Simulation summary

We ran vdW-DF3-opt2 on cubic TiRhBi (space group F-43m, No. 216) (remark: without LO-TO splitting) and found that its highest optical phonon frequency at Γ is 208 1/cm.

We ran DFT (PBEsol) on tetragonal Lu4Au3Li (space group P4/mmm, No. 123) and found that its formation enthalpy is -0.62 eV/atom.